According to r2SCAN+rVV10, ZrO2:Y,Gd (P21/c monoclinic), Y on 3.12% and Gd on 3.12% of cation sites, compensating vacancies on 1.56% of O sites (zero external stress, random alloy modelled by one Zr30YGdO63 SQS) has an average low-frequency dielectric constant at constant strain of 19.4, a lowest principal static dielectric constant at constant strain of 16.3, an intermediate principal static dielectric constant at constant strain of 20.1 and a maximum principal value of the clamped static dielectric tensor (constant strain) of 21.7. At the DFT-HSE06 level, (Sc, P) co-doped monoclinic HfO2 (P21/c) with 3.12% Sc and 3.12% P on the cation sites (zero external stress, random alloy modelled by one Hf30ScPO64 SQS) shows an average low-frequency dielectric constant at constant strain of 16.7, a lowest principal static dielectric constant at constant strain of 14.6, an intermediate principal static dielectric constant at constant strain of 17.0 and a maximum principal value of the clamped static dielectric tensor (constant strain) of 18.5. According to DFT-PBEsol, monoclinic (P21/c) ZrO2 with Si on 3.12% of the cation sites and Ce on 3.12% of the cation sites (stress-free, one quasi-random Zr30SiCeO64 cell) has an average low-frequency dielectric constant at constant strain of 20.4, a lowest principal static dielectric constant at constant strain of 17.3, an intermediate principal static dielectric constant at constant strain of 20.8 and a maximum principal value of the clamped static dielectric tensor (constant strain) of 23.0. According to r2SCAN+rVV10, Mg-doped monoclinic Hf0.5Zr0.5O2 (P21/c) with 3.12% of cation sites doped, charge-compensating O vacancies on 1.56% of O sites and uncompensated O vacancies on a further 1.56% (zero external stress, random alloy modelled by one Zr16Hf15MgO62 SQS) (remark: not checked against measurements) has an average low-frequency dielectric constant at constant strain of 18.3, a ⟨ε_∞⟩ of 4.84, a lowest principal static dielectric constant at constant strain of 15.1, an intermediate principal static dielectric constant at constant strain of 19.1 and a maximum principal value of the clamped static dielectric tensor (constant strain) of 20.6. According to DFT (LDA), (Y, Mo) co-doped monoclinic HfO2 (P21/c) with 6.25% Y and 3.12% Mo on the cation sites (zero external stress, random alloy modelled by one Hf29Y2MoO64 SQS) has an average low-frequency dielectric constant at constant strain of 18.3, a lowest principal static dielectric constant at constant strain of 14.6, an intermediate principal static dielectric constant at constant strain of 19.0 and a maximum principal value of the clamped static dielectric tensor (constant strain) of 21.1. At the r2SCAN+rVV10 with PBEsol's Born charges and ε∞ level, a perovskite cell of 8 BaTiO3 units with co-substitution of 1 Ti by Zn and 2 Ba by La (most stable configuration found, fully relaxed cell, monoclinic Cm, pseudocubic a ≤ b ≤ c, monodomain, constant strain, T = 0 K) (remark: this method missed its lab check; the cell is polar, so this may be a frozen ferroelectric's response) shows a mean static dielectric constant ε_0 of 126, a total (electronic + ionic) dielectric constant along a of 275, a static ε_r along b of 51.7 and a static dielectric constant along c of 51.7. According to DFT-PBEsol, an anatase TiO2/HfO2 (100) superlattice (3 and 1 cation planes in turn, stress-free, space group P21/m, the ideal anatase cell's axes, single domain at 0 K and fixed strain) (remark: the same calculation in r2SCAN+rVV10 missed its lab check) has a mean static dielectric constant ε_0 of 64.4, an out-of-plane static dielectric constant of 93.2, a total (electronic + ionic) dielectric constant along a of 93.1, a static ε_r along b of 73.7 and a static dielectric constant along c of 26.5. At the DFT-HSE06 level, Sr,Nb-codoped polar orthorhombic HfO2 (Pca2₁) with 6.25% Sr and 12.5% Nb on the cation sites (zero external stress, random alloy modelled by one Hf26Nb4Sr2O64 SQS) shows an average low-frequency dielectric constant at constant strain of 26.1, a static dielectric constant for E ∥ a (long axis), clamped cell of 21.1, an ε_22^S (static) of 30.0 and an ε_cc(0) at fixed strain, c being the polar axis of 27.2. At the DFT-r2SCAN level, Sc,Mo-codoped polar orthorhombic HfO2 (Pca2₁) with 12.5% Sc and 6.25% Mo on the cation sites (zero external stress, random alloy modelled by one Hf26Sc4Mo2O64 SQS) shows an average low-frequency dielectric constant at constant strain of 23.5, a static dielectric constant for E ∥ a (long axis), clamped cell of 19.5, an ε_22^S (static) of 25.9 and an ε_cc(0) at fixed strain, c being the polar axis of 25.2. According to r2SCAN+rVV10, monoclinic (P21/c) HfO2 with La on 12.5% of the cation sites and compensating vacancies on 3.12% of the O sites (clamped to the polar phase's (001) plane at +2% biaxial strain, in its own lowest orientation, one quasi-random Hf28La4O62 cell) (remark: not checked against measurements) has an average low-frequency dielectric constant at constant strain of 18.6, a clamped out-of-plane static permittivity, with the long and twofold axes both in the film plane of 20.7, a ⟨ε_∞⟩ of 4.51, a lowest principal static dielectric constant at constant strain of 16.3, an intermediate principal static dielectric constant at constant strain of 18.9 and a maximum principal value of the clamped static dielectric tensor (constant strain) of 20.8. At the DFT-HSE06 level, HfO2:(Y,H) in the polar Pca2₁ phase, 3.12% cation-site Y and 1.56% anion-site H (zero external stress, random alloy modelled by one Hf31YO63H SQS) shows an average low-frequency dielectric constant at constant strain of 20.7, a static dielectric constant for E ∥ a (long axis), clamped cell of 18.2, an ε_22^S (static) of 22.2 and an ε_cc(0) at fixed strain, c being the polar axis of 21.6. At the DFT-PBEsol level, RP-phase Sr5Ti4O13 with 1 Hf_Ti per 2 f.u. (stress-free, space group P1, the ideal Ruddlesden-Popper cell's axes a ≤ b, single domain at 0 K and fixed strain) (remark: the same calculation in r2SCAN+rVV10 missed its lab check; a very soft mode makes the permittivity uncertain along one axis; functionals disagree on whether it's polar; the cell is polar, so this may be a frozen ferroelectric's response) shows a mean static dielectric constant ε_0 of 243, a total (electronic + ionic) dielectric constant along a of 327, a static ε_r along b of 344 and a static dielectric constant along c of 57.8. At the DFT-PBEsol level, an anatase TiO2/SiO2 (100) superlattice (3 and 1 cation planes in turn, stress-free, space group Pmma, the ideal anatase cell's axes, single domain at 0 K and fixed strain) (remark: the same calculation in r2SCAN+rVV10 missed its lab check) shows a mean static dielectric constant ε_0 of 31.3, an out-of-plane static dielectric constant of 32.2, a total (electronic + ionic) dielectric constant along a of 32.2, a static ε_r along b of 40.5 and a static dielectric constant along c of 21.2. At the DFT-PBEsol level, a perovskite (BaTiO3)_8 cell with In occupying 1 and Nb occupying 1 of the Ti positions (most stable configuration found, fully relaxed cell, monoclinic Cm, pseudocubic a ≤ b ≤ c, monodomain, constant strain, T = 0 K) (remark: the same calculation in r2SCAN+rVV10 missed its lab check; the cell is polar, so this may be a frozen ferroelectric's response) shows a mean static dielectric constant ε_0 of 57.5, a total (electronic + ionic) dielectric constant along a of 71.1, a static ε_r along b of 71.1 and a static dielectric constant along c of 30.5. At the r2SCAN+rVV10 with PBEsol's Born charges and ε∞ level, Nb-doped KTaO3 perovskite (6 Nb replacing Ta per 8 f.u.) (one SQS cell, no residual stress, Cm, pseudocubic axes a ≤ b ≤ c, single domain, 0 K, strain held fixed) (remark: this method missed its lab check; functionals disagree over twofold along one direction; the cell is polar, so this may be a frozen ferroelectric's response; one mode may be slightly unstable; the soft mode is very sensitive to the pseudopotentials) shows a mean static dielectric constant ε_0 of 67.0, a total (electronic + ionic) dielectric constant along a of 72.4, a static ε_r along b of 72.4 and a static dielectric constant along c of 56.1. According to DFT (LDA), vacancy-compensated, anion-doped Pca2₁ HfO2 with N on 3.12% of anion sites and 1.56% of O sites empty ((001)-oriented film, 0% biaxial strain, Hf32O61N2 supercell) (remark: not checked against measurements) has an average low-frequency dielectric constant at constant strain of 21.0, an out-of-plane static dielectric constant at fixed strain of 21.3, a ⟨ε_∞⟩ of 5.24, a static dielectric constant for E ∥ a (long axis), clamped cell of 19.0, an ε_22^S (static) of 22.6 and an ε_cc(0) at fixed strain, c being the polar axis of 21.3. At the DFT-r2SCAN level, the P21/c monoclinic phase of Hf0.25Zr0.75O2 with Sc dopants at 12.5% of cation sites and charge-neutralizing O vacancies at 3.12% of sites (zero external stress, random alloy modelled by one Zr21Hf7Sc4O62 SQS) shows an average low-frequency dielectric constant at constant strain of 18.8, a lowest principal static dielectric constant at constant strain of 16.1, an intermediate principal static dielectric constant at constant strain of 19.7 and a maximum principal value of the clamped static dielectric tensor (constant strain) of 20.5. At the r2SCAN+rVV10 level, vacancy-compensated N-doped Hf0.5Zr0.5O2 (monoclinic, P21/c) with 3.12% N on anion sites and 1.56% vacancies on O sites (-2% biaxial strain relative to the polar phase's (001) plane, lowest-energy orientation for this phase, one Hf16Zr16O61N2 SQS cell) (remark: not checked against measurements) shows an average low-frequency dielectric constant at constant strain of 17.6, a strain-clamped static relative permittivity normal to the film, longest cell axis out of plane and unique twofold axis in plane of 15.5, a ⟨ε_∞⟩ of 4.84, a lowest principal static dielectric constant at constant strain of 15.2, an intermediate principal static dielectric constant at constant strain of 18.6 and a maximum principal value of the clamped static dielectric tensor (constant strain) of 19.0. According to DFT (LDA), ZrO2:(La,Cl) in the polar Pca2₁ phase, 6.25% cation-site La and 3.12% anion-site Cl (zero external stress, random alloy modelled by one Zr30La2O62Cl2 SQS) has an average low-frequency dielectric constant at constant strain of 25.7, a static dielectric constant for E ∥ a (long axis), clamped cell of 22.4, an ε_22^S (static) of 27.9 and an ε_cc(0) at fixed strain, c being the polar axis of 26.9. At the DFT (LDA) level, a perovskite cell of 8 BaTiO3 units with co-substitution of 1 Ba by Sr and 1 Ti by Zr (one stress-free quasi-random supercell, space group: R3m, pseudocubic axes: a ≤ b ≤ c, single domain, temperature: 0 K, strain: fixed) (remark: the same calculation in r2SCAN+rVV10 missed its lab check; the cell is polar, so this may be a frozen ferroelectric's response) shows a mean static dielectric constant ε_0 of 60.0, a total (electronic + ionic) dielectric constant along a of 60.0, a static ε_r along b of 60.0 and a static dielectric constant along c of 60.0. According to DFT (LDA), an anatase TiO2/SiO2 (001) superlattice (2/1 layers, no applied stress, C2/c, ideal anatase a, b, c with a ≤ b, uniform domain at 0 K, clamped) (remark: the same calculation in r2SCAN+rVV10 missed its lab check) has a mean static dielectric constant ε_0 of 16.1, an out-of-plane static dielectric constant of 12.8, a total (electronic + ionic) dielectric constant along a of 17.7, a static ε_r along b of 17.7 and a static dielectric constant along c of 12.9. At the DFT-PBEsol level, monoclinic (P21/c) ZrO2 with Y on 3.12% of cation sites and H on 1.56% of anion sites (zero external stress, random alloy modelled by one Zr31YO63H SQS) shows an average low-frequency dielectric constant at constant strain of 20.3, a lowest principal static dielectric constant at constant strain of 16.7, an intermediate principal static dielectric constant at constant strain of 21.2 and a maximum principal value of the clamped static dielectric tensor (constant strain) of 22.9. According to DFT (LDA), a (111)-oriented SrTiO3/BaZrO3 perovskite superlattice ((1/1) cation-plane superlattice, fully relaxed to zero stress, SG P1, pseudocubic setting a ≤ b ≤ c, single-domain, 0 K, constant strain) (remark: the same calculation in r2SCAN+rVV10 missed its lab check; a very soft mode makes the permittivity uncertain normal to the layers; its symmetry isn't settled; omits the quantum motion that keeps real SrTiO3 non-polar) has a mean static dielectric constant ε_0 of 127, an out-of-plane static dielectric constant of 123, a total (electronic + ionic) dielectric constant along a of 145, a static ε_r along b of 173 and a static dielectric constant along c of 63.0. At the DFT (LDA) level, B/Ta co-substituted anatase TiO2 with 1 B and 1 Ta on the Ti sublattice per 16 f.u. (space group P1, lowest-energy configuration sampled, fully relaxed at zero pressure, a ≤ b in the parent anatase frame, single domain, strain held fixed, 0 K) (remark: the same calculation in r2SCAN+rVV10 missed its lab check; the cell is polar, so this may be a frozen ferroelectric's response) shows a mean static dielectric constant ε_0 of 39.7, a total (electronic + ionic) dielectric constant along a of 47.2, a static ε_r along b of 47.4 and a static dielectric constant along c of 24.5. According to DFT-r2SCAN, polar orthorhombic (Pca21) ZrO2 with Al on 6.25% of the cation sites and compensating vacancies on 1.56% of the O sites, with the dopants filling adjacent cation planes in turn, normal to the polar phase's c axis (stress-free, Zr30Al2O63 cell) has an average low-frequency dielectric constant at constant strain of 26.4, a static dielectric constant for E ∥ a (long axis), clamped cell of 21.4, an ε_22^S (static) of 28.0 and an ε_cc(0) at fixed strain, c being the polar axis of 29.9. At the DFT-PBEsol level, Sr-doped polar orthorhombic Hf0.5Zr0.5O2 (Pca2₁) with Sr on 6.25% of cation sites and charge-compensating vacancies on 3.12% of O sites ((001) layer biaxially strained by +2%, one Hf15Zr15Sr2O62 quasirandom cell, no configurational averaging) (remark: not checked against measurements) shows an average low-frequency dielectric constant at constant strain of 27.2, an out-of-plane static dielectric constant at fixed strain of 28.3, a ⟨ε_∞⟩ of 5.17, a static dielectric constant for E ∥ a (long axis), clamped cell of 24.0, an ε_22^S (static) of 29.3 and an ε_cc(0) at fixed strain, c being the polar axis of 28.3. According to DFT (LDA), monoclinic (P21/c) Hf0.5Zr0.5O2 with Ti on 12.5% of the cation sites (clamped to the polar phase's (001) plane at -2% biaxial strain, in its own lowest orientation, one quasi-random Hf14Zr14Ti4O64 cell) (remark: not checked against measurements) has an average low-frequency dielectric constant at constant strain of 19.5, a strain-clamped static relative permittivity normal to the film, longest cell axis out of plane and unique twofold axis in plane of 15.9, a ⟨ε_∞⟩ of 5.46, a lowest principal static dielectric constant at constant strain of 15.6, an intermediate principal static dielectric constant at constant strain of 21.0 and a maximum principal value of the clamped static dielectric tensor (constant strain) of 22.0. According to r2SCAN+rVV10, the P21/c monoclinic phase of ZrO2 with Ho dopants at 18.8% of cation sites and charge-neutralizing O vacancies at 4.69% of sites (zero external stress, random alloy modelled by one Zr26Ho6O61 SQS) has an average low-frequency dielectric constant at constant strain of 18.7, a lowest principal static dielectric constant at constant strain of 16.5, an intermediate principal static dielectric constant at constant strain of 19.2 and a maximum principal value of the clamped static dielectric tensor (constant strain) of 20.4. At the DFT (LDA) level, Hf-doped rock-salt MgO with 2 Mg vacancies (2 Hf for Mg in 16 formula units) (lowest-energy arrangement found, stress-free relaxation, SG C2/m, pseudocubic axes chosen so a ≤ b ≤ c, single domain at 0 K with strain fixed) (remark: the same calculation in r2SCAN+rVV10 missed its lab check; r2SCAN+rVV10 misses the rise in permittivity seen in real (Be,Mg)O films) shows a mean static dielectric constant ε_0 of 12.2, a total (electronic + ionic) dielectric constant along a of 10.2, a static ε_r along b of 13.2 and a static dielectric constant along c of 13.2. According to r2SCAN+rVV10, the polar orthorhombic Pca21 phase of HfO2 in which lanthanum replaces 6.25% of the cations, filling consecutive cation planes normal to c one at a time, and 1.56% of the oxygen atoms are removed for charge balance (σ = 0, Hf30La2O63 supercell) has an average low-frequency dielectric constant at constant strain of 22.0, a static dielectric constant for E ∥ a (long axis), clamped cell of 19.7, an ε_22^S (static) of 23.1 and an ε_cc(0) at fixed strain, c being the polar axis of 23.3. At the DFT-PBEsol level, tetragonal (P42/nmc) ZrO2:Sc,H with Sc at a cation-site fraction of 6.25% and H at an anion-site fraction of 3.12% (zero external stress, random alloy modelled by one Zr30Sc2O62H2 SQS) (remark: the same calculation in r2SCAN+rVV10 missed its lab check) shows an average low-frequency dielectric constant at constant strain of 48.1, a lowest principal static dielectric constant at constant strain of 20.3, an intermediate principal static dielectric constant at constant strain of 61.0 and a maximum principal value of the clamped static dielectric tensor (constant strain) of 63.0. According to DFT-PBEsol, monoclinic (P21/c) HfO2 with V on 12.5% of cation sites and N on 6.25% of anion sites (zero external stress, random alloy modelled by one Hf28V4O60N4 SQS) has an average low-frequency dielectric constant at constant strain of 20.7, a lowest principal static dielectric constant at constant strain of 16.7, an intermediate principal static dielectric constant at constant strain of 22.1 and a maximum principal value of the clamped static dielectric tensor (constant strain) of 23.2.